Compound  Case  Method  Remark  Result
hexagonal La2O3, clean (0001) surface  ordered monolayer of the carboxylic acid C5H10O2 (R-COOH → RCOO* + H*, R = butyl, H* on a surface anion)  BEEF-vdW on rev-vdW-DF2 geometries  not checked against measurements; a small difference, which magnifies errors; at one density or more, includes a rearrangement of the surface  ΔE_rxn per additional molecule for a coverage change from 2.99 to 3.74 nm⁻² (exothermic if negative) -1.6 eV; ΔE_rxn per additional molecule for a coverage change from 3.74 to 4.99 nm⁻² (exothermic if negative) -0.8 eV
bare Nb(110)  ordered monolayer of the carboxylic acid C9H18O2 (R-COOH → RCOO* + ½ H2, R = octyl)  optB88-vdW on rev-vdW-DF2 geometries  not checked against measurements; a small difference, which magnifies errors; at one density or more, a carboxylate has bent over, and binds through its carbon too  ΔE_rxn per additional molecule for a coverage change from 3.72 to 4.34 nm⁻² (exothermic if negative) -3.5 eV; ΔE_rxn per additional molecule for a coverage change from 4.34 to 5.21 nm⁻² (exothermic if negative) -3.0 eV
clean Ta(110)  ordered monolayer of the phosphonic acid C6H6F9O3P (R-PO(OH)2 → RPO3H* + ½ H2, R = 1H,1H,2H,2H-perfluorohexyl)  BEEF-vdW on rev-vdW-DF2 geometries  not checked against measurements; a small difference, which magnifies errors  ΔE_rxn per additional molecule for a coverage change from 2.61 to 3.26 nm⁻² (exothermic if negative) -3.0 eV; ΔE_rxn per additional molecule for a coverage change from 3.26 to 3.72 nm⁻² (exothermic if negative) -3.6 eV
fully OH-capped 4H-SiC(0001) surface, one OH per topmost Si  ordered monolayer of the aminosilane C15H35NOSi (O-H* + R-SiMe2(NMe2) → O-SiMe2R* + HNMe2, R = 11-hydroxyundecyl)  optB88-vdW on rev-vdW-DF2 geometries  not checked against measurements; on the hexagonally stacked one of this polytype's two terraces; a small difference, which magnifies errors; at one density or more, the reference surface relaxed to a lower form  ΔE_rxn per additional molecule for a coverage change from 2.04 to 2.44 nm⁻² (exothermic if negative) -1.2 eV
bare GaN(10-10)  ordered monolayer of the carboxylic acid C5H10O2 (R-COOH → RCOO* + H*, R = butyl, H* on a surface anion)  r2SCAN+rVV10 on rev-vdW-DF2 geometries  not checked against measurements; a small difference, which magnifies errors  ΔE_rxn per additional molecule for a coverage change from 2.43 to 3.04 nm⁻² (exothermic if negative) -3.9 eV; ΔE_rxn per additional molecule for a coverage change from 3.04 to 4.06 nm⁻² (exothermic if negative) -2.5 eV
clean Pd(111)  ordered monolayer of the amine C10H6F17N (R-NH2 → RNH2*, R = 1H,1H,2H,2H-perfluorodecyl)  optB88-vdW on rev-vdW-DF2 geometries  not checked against measurements; r2SCAN+rVV10's magnetism here may be an artefact; a small difference, which magnifies errors  ΔE_rxn per additional molecule for a coverage change from 2.54 to 3.05 nm⁻² (exothermic if negative) -1.7 eV; ΔE_rxn per additional molecule for a coverage change from 3.05 to 3.81 nm⁻² (exothermic if negative) -2.1 eV
hydroxylated α-Al2O3(0001), with 15.3 bridging OH per nm²  ordered monolayer of the aminosilane C10H16F9NSi (O-H* + R-SiMe2(NMe2) → O-SiMe2R* + HNMe2, R = 1H,1H,2H,2H-perfluorohexyl)  BEEF-vdW on rev-vdW-DF2 geometries  not checked against measurements; a small difference, which magnifies errors  ΔE_rxn per additional molecule for a coverage change from 2.04 to 2.56 nm⁻² (exothermic if negative) -0.1 eV; ΔE_rxn per additional molecule for a coverage change from 2.56 to 3.41 nm⁻² (exothermic if negative) 5.7 eV
uncoated rutile-phase TiO2(110)  ordered monolayer of the carboxylic acid C7HF5O2 (R-COOH → RCOO* + H*, R = pentafluorophenyl, H* on a surface anion)  BEEF-vdW on rev-vdW-DF2 geometries  not checked against measurements; sensitive to the slab's thickness; a small difference, which magnifies errors  ΔE_rxn per additional molecule for a coverage change from 2.09 to 2.61 nm⁻² (exothermic if negative) -1.6 eV; ΔE_rxn per additional molecule for a coverage change from 2.61 to 3.49 nm⁻² (exothermic if negative) -1.3 eV